Computed values

With ωB97M-V//ωB97X-D3(BJ), we obtain for formation of the I⁺ fragment ion from gaseous SiF2I2⁺ by neutral loss of SiF2I (remark: not checked against measurements) an E_diss at 0 K of 3.66 eV.
With ωB97M-V//ωB97X-D3(BJ), we obtain for the gas-phase dissociation ZrF4(thf)⁻ → ZrF4⁻ + THF (thf: tetrahydrofuran) (remark: not checked against measurements; the ion is at best metastable; a dipole-bound anion wouldn't show in this basis) an E_diss at 0 K of 0.31 eV.
With ωB97M-V//ωB97X-D3(BJ), we obtain for the gas-phase dissociation CH2FCH=CH2⁻ (in loosely held pieces) → C2H3 + CH2F⁻ (parent molecule: 3-fluoropropene) (remark: not checked against measurements; the ion is at best metastable) an E_diss at 0 K of 3.89 eV.
With ωB97M-V//ωB97X-D3(BJ), we obtain for the gas-phase dissociation Mo(EtCp)(NO)⁻ → Mo(NO) + EtCp⁻ (remark: not checked against measurements; spin-contaminated) an E_diss at 0 K of 3.27 eV.
Calculations on the gas-phase dissociation Hmmp⁺ → mmp + H⁺ (parent molecule: 1-methoxy-2-methyl-2-propanol, mmp: 1-methoxy-2-methyl-2-propoxyl radical) with ωB97M-V//ωB97X-D3(BJ) (remark: not checked against measurements) yield an E_diss at 0 K of 9.22 eV.
Calculations on loss of F⁻ from gaseous NbOF2⁻ to give NbOF with ωB97M-V//ωB97X-D3(BJ) (remark: not checked against measurements) yield an E_diss at 0 K of 4.62 eV.
Calculations on the reaction GaCl2(OH2)⁺(g) → GaCl2⁺(g) + H2O(g) with ωB97M-V//ωB97X-D3(BJ) (remark: not checked against measurements) yield an E_diss at 0 K of 1.75 eV.
With ωB97M-V//ωB97X-D3(BJ), we obtain for the gas-phase dissociation HfCl2(NH2)2⁺ → HfCl(NH2)2⁺ + Cl (remark: not checked against measurements) an E_diss at 0 K of 2.59 eV.
With ωB97M-V//ωB97X-D3(BJ), we obtain for loss of Cl⁻ from gaseous SiCl3(OH)⁻ to give SiCl2(OH) (remark: not checked against measurements) an E_diss at 0 K of 1.69 eV.
With ωB97M-V//ωB97X-D3(BJ), we obtain for the formation of Cl⁺ and CoBr2 by cleavage of the rearranged molecular ion CoClBr2⁺ in the gas phase (remark: not checked against measurements; unsure, as CCSD(T) disagrees; an electronic state is unsure) an E_diss at 0 K of 5.05 eV.
With ωB97M-V//ωB97X-D3(BJ), we obtain for the gas-phase dissociation Zn(CH2tBu)Cl⁻ → Zn(CH2tBu)⁻ + Cl (remark: not checked against measurements) an E_diss at 0 K of 4.10 eV.
Calculations on the gas-phase dissociation GeCl2(OH2)⁻ (in loosely held pieces) → GeCl(OH2)⁻ (as loosely held pieces) + Cl with ωB97M-V//ωB97X-D3(BJ) (remark: not checked against measurements) yield an E_diss at 0 K of 4.30 eV.
With ωB97M-V//ωB97X-D3(BJ), we obtain for formation of the O⁺ fragment ion from gaseous TaOBr⁺ by neutral loss of TaBr (remark: not checked against measurements; a ground state's spin is unsure) an E_diss at 0 K of 13.65 eV.
With ωB97M-V//ωB97X-D3(BJ), we obtain for the gas-phase dissociation Mg(NH2)(OtBu)⁺ (rearranged) → Mg(NH2)⁺ + OtBu (remark: not checked against measurements) an E_diss at 0 K of 2.61 eV.
Calculations on the gas-phase dissociation SiF2(NEt2)⁻ → SiF(NEt2) + F⁻ with ωB97M-V//ωB97X-D3(BJ) (remark: not checked against measurements) yield an E_diss at 0 K of 2.90 eV.
Calculations on the gas-phase dissociation ZrCp2Cl2⁺ → ZrCp2Cl + Cl⁺ with ωB97M-V//ωB97X-D3(BJ) (remark: not checked against measurements) yield an E_diss at 0 K of 8.89 eV.
Calculations on the gas-phase dissociation YH(NHMe)2⁻ → YH(NHMe)⁻ + NHMe with ωB97M-V//ωB97X-D3(BJ) (remark: not checked against measurements) yield an E_diss at 0 K of 3.48 eV.
Calculations on the gas-phase dissociation GaH2(NH3)⁻ (in loosely held pieces) → GaH(NH3) + H⁻ with ωB97M-V//ωB97X-D3(BJ) (remark: not checked against measurements) yield an E_diss at 0 K of 1.92 eV.
With ωB97M-V//ωB97X-D3(BJ), we obtain for the gas-phase dissociation Sb(OEt)⁺ → Sb⁺ + OEt (remark: not checked against measurements; an atom's spin-orbit lowering may be too small; a structure keeps a stray imaginary mode) an E_diss at 0 K of 3.48 eV.
With ωB97M-V//ωB97X-D3(BJ), we obtain for the gas-phase dissociation ZnH(OSiMe3)⁻ → Zn(OSiMe3)⁻ + H (remark: not checked against measurements) an E_diss at 0 K of 1.58 eV.
Calculations on the gas-phase dissociation ZrCl2(OMe)2⁻ → ZrCl2(OMe)⁻ + OCH3 with ωB97M-V//ωB97X-D3(BJ) (remark: not checked against measurements) yield an E_diss at 0 K of 4.41 eV.
With ωB97M-V//ωB97X-D3(BJ), we obtain for loss of Br⁻ from gaseous TiOBr2⁻ to give TiOBr (remark: not checked against measurements; unsure, as CCSD(T) disagrees) an E_diss at 0 K of 3.16 eV.
With ωB97M-V//ωB97X-D3(BJ), we obtain for the gas-phase dissociation MgBr(NH2)⁻ → MgBr + NH2⁻ (remark: not checked against measurements) an E_diss at 0 K of 3.48 eV.
Calculations on the gas-phase dissociation SnCl4(SMe2)⁺ (in loosely held pieces) → SnCl3(SMe2) + Cl⁺ with ωB97M-V//ωB97X-D3(BJ) (remark: not checked against measurements) yield an E_diss at 0 K of 7.73 eV.
Calculations on loss of Cl⁻ from gaseous SnCl(OH)2⁻ to give Sn(OH)2 with ωB97M-V//ωB97X-D3(BJ) (remark: not checked against measurements) yield an E_diss at 0 K of 1.69 eV.
Calculations on the reaction AgCl(NH3)⁺(g) → AgCl⁺(g) + NH3(g) with ωB97M-V//ωB97X-D3(BJ) (remark: not checked against measurements) yield an E_diss at 0 K of 1.91 eV.
Calculations on loss of F⁻ from gaseous WF6⁻ to give WF5 with ωB97M-V//ωB97X-D3(BJ) (remark: not checked against measurements) yield an E_diss at 0 K of 4.78 eV.
Calculations on the gas-phase dissociation GeH2(OMe)2⁻ → GeH2(OMe)⁻ + OCH3 with ωB97M-V//ωB97X-D3(BJ) (remark: not checked against measurements; the ion is at best metastable) yield an E_diss at 0 K of 1.55 eV.
Calculations on WS⁻ formation by gas-phase elimination of atomic F from WSF⁻ with ωB97M-V//ωB97X-D3(BJ) (remark: not checked against measurements; includes a large, rough spin-orbit shift; a ground state's spin is unsure) yield an E_diss at 0 K of 6.50 eV.
With ωB97M-V//ωB97X-D3(BJ), we obtain for the gas-phase dissociation SnH2(tBu)⁺ → SnH2 + tBu⁺ (remark: not checked against measurements) an E_diss at 0 K of 1.11 eV.
With ωB97M-V//ωB97X-D3(BJ), we obtain for the gas-phase dissociation SnFBr2⁺ → SnBr2 + F⁺ (remark: not checked against measurements) an E_diss at 0 K of 11.74 eV.
With ωB97M-V//ωB97X-D3(BJ), we obtain for the gas-phase dissociation BaMe2⁻ → BaMe⁻ + CH3 (remark: not checked against measurements) an E_diss at 0 K of 1.83 eV.